* orthorhombic W2Nb (space group #63), -1.2% biaxial strain in the (100) plane: HSE mean atomic volume 16 Å^3/atom
* monoclinic LiScCl4 (space group #10): optB88-vdW mean atomic volume 23 Å^3/atom
* Sc2SnO (space group R-3m): r²SCAN+D3(BJ)-ATM mean atomic volume 17 Å^3/atom
* tetragonal MgRh2PtB (space group #123): SCAN mean atomic volume 14 Å^3/atom